Compound & Symmetry & Theory & Result \\
\hline
Ca$_2$MgSb$_2$ & Cmc2$_1$ & r²SCAN+rVV10 & gap slope with pressure -246 meV/GPa; computed gap slope with log volume 7.59 eV; computed least direct gap slope with log volume 6.19 eV; hydrostatic bulk modulus 30.9 GPa \\
TaPd2Pt5 & I4/mmm & r²SCAN & states at the Fermi level per eV per atom of its element (Ta 5d) 0.32; states at the Fermi level per eV per atom of its element (Pd 4d) 1.03; states at the Fermi level per eV per atom of its element (Pt 5d) 0.88 \\
La2Mg6Ga3 & P-62m & r²SCAN & states at the Fermi level 0.53 per eV per atom \\
ordered K$_2$Ge$_{0.5}$Si$_{0.5}$Se$_3$ & P1 & r²SCAN+rVV10 & energy above hull 1 meV/atom; cohesive energy 3.47 eV/atom; density 3.33 g/cm³ \\
Mg$_2$IrCu & Fm$\bar{3}$m & r²SCAN & permittivity at 633 nm (ε1) -13; permittivity at 633 nm (ε2) 15 \\
KTlSr2Br6 & R3 & r²SCAN+rVV10 & energy above hull 59 meV/atom; cohesive energy 3.60 eV/atom; density 3.94 g/cm³; formation energy with spin-orbit coupling -1.978 eV/atom \\
CaLaGa$_2$ & Amm2 & r²SCAN & states at the Fermi level per eV per atom of its element (Ca 3d) 0.44; states at the Fermi level per eV per atom of its element (La 5d) 0.85; states at the Fermi level per eV per atom of its element (La 4f) 0.075; states at the Fermi level per eV per atom of its element (Ga 4s) 0.024; states at the Fermi level per eV per atom of its element (Ga 4p) 0.60 \\
SrTcH$_9$ & P6$_3$/mmc & r²SCAN & volume 9 Å³/atom \\
Y$_6$Zn$_5$Al & Cmmm & r²SCAN & shear modulus 39.9 GPa; Young's modulus 99.4 GPa; Poisson ratio 0.25; density 5.38 g/cm³; hydrostatic bulk modulus 65.3 GPa; universal anisotropy index 0.75 \\
In2 Pd1 Ru1 & P4/mmm, no. 123 & r²SCAN & colour CIELAB (L*) 73; colour CIELAB (a*) 1; colour CIELAB (b*) 2; colour CIELAB (C*) 2 \\
Ba3Ag9Au2 & Immm & r²SCAN & interband ε2 (0.5 eV) 51; interband ε2 (0.75 eV) 48; interband ε2 (1 eV) 31; interband ε2 (1.25 eV) 22; interband ε2 (1.5 eV) 19; interband ε2 (2 eV) 12 \\
Sr$_2$Ir$_2$Zn$_3$ & C2/m & r²SCAN & colour CIELAB (L*) 78; colour CIELAB (a*) -1; colour CIELAB (b*) 8; colour CIELAB (C*) 8 \\